Computed values

Within r2SCAN, Th2HSe (space group P4/nmm) is found to have an enthalpy of formation of -0.98 eV atom⁻¹. Within DD-r2SCANH with spin-orbit coupling, K2ZnZrSe3S (space group Cm) is found to have a difference between the lowest direct and fundamental band gaps (E_dir − Eg) in DD-r2SCANH of 0.00 eV. Co3AlSi4 (space group #166) was studied in r2SCAN, where its enthalpy of formation equals -0.42 eV atom⁻¹. rock-salt lanthanum phosphide (space group #225) was studied in r2SCAN, where its enthalpy of formation equals -1.82 eV atom⁻¹. Experiment gives it a formation enthalpy of -72.2 kcal/mol (NaCl type). Within r2SCAN, H at an interstitial site (H_i) in TmPdAs (space group #62) (remark: in a cell of 24 atoms) is found to have an interstitial hydrogen binding energy of -0.69 eV and an effective volume of one added hydrogen atom of 4.7 Å³. Within HSE06, CsBI4 (space group #216) is found to have a calculated bandgap energy of 3.07 eV. Within r2SCAN+U, KMo2(PO4)3 (space group #5) is found to have a density of 3.42 g cm⁻³ and an E_compound − E_competing phases of -1 meV per atom. (NO)2(S2O7) (space group #15) (start: HSE06) was studied in GW (G0W0 from HSE06), where its calculated bandgap energy equals 5.12 eV. The (01-18) surface of TlFe(CO3)(SeO3) (space group #146) was studied in r2SCAN+U+rVV10, where its E_surf equals 0.35 J m⁻². Within r2SCAN, Gd6WO12(0001) (space group #148) is found to have a r2SCAN molecular adsorption energy of H2 of -0.10 eV. Within HSE06, Ruddlesden-Popper Sr2ZrO4 is found to have a calculated bandgap energy of 4.73 eV. Ba2Cd2As2S (space group #166) was studied in HSE06, where its calculated bandgap energy equals 1.37 eV.